## Hf4InTe8 (R-3m)
SCAN+rVV10 results
average DOS within approximately ±0.4 eV of the Fermi level: 0.336 states/eV per atom

## RbCl3 (P-1, no. 2), (100) surface plane, 16.5 Å thin film
r²SCAN results
average nearest-neighbor distance ⟨d_NN⟩: 2.548 Å
film thickness (nucleus to nucleus): 15.28 Å
shortest interatomic distance: 2.268 Å

## Al5NP4 (Imm2)
GFN1-xTB (tight binding) results
bulk modulus: 72 GPa

## GeBi4Te7 (P-3m1), Br substituting for Te (site 3 of 4), 1 in 21
optB88-vdW results
remark: doubtful: it includes the strain energy of another functional's geometry
substitution energy: -0.4 eV

## SrCu2O2 (I41/amd, no. 141), Sc_{Cu} defect, substituted fraction x = 1/12
r2SCAN+D3(BJ) results
substitution energy: -0.9 eV

## SiGe5O12 (Cm, no. 8)
GGA-PBEsol results
remark: doubtful: the cell and its end members may not have kept one structure
SiO2–GeO2 mixing energy (Ibam endmembers as reference): 5.317 meV/atom

## Y2GaTe (R-3m)
GGA-PBEsol results
remark: without LO-TO splitting
highest-frequency Γ mode without LO–TO splitting: 201 cm⁻¹

## Lu2TlF7 (Cmmm), (100) surface, 3.4 Å film
HISS results
ionization potential: 10.2 eV